DFT results

HSE06 ΔSCF on r2SCAN geometries run on α-Al₂O₃ [#167], complex of a vacancy on the oxygen sublattice and aluminum-site carbon, charge +1, atom: Al with 5 O at 1.81 to 1.94 Å, 2.0 Å from the defect (remark: such values missed their lab check, which had only other elements) finished: Al 2p XPS chemical shift relative to the defect-free host = 0.83 eV
PBEsol ΔSCF on r2SCAN geometries run on wurtzite AlN, aluminum-site scandium, charge 0, atom: Al with 4 N at 1.89 to 1.93 Å, 4.9 Å from the defect (remark: such values missed their lab check, which had only other elements) finished: Al 2p XPS chemical shift relative to the defect-free host = 0.15 eV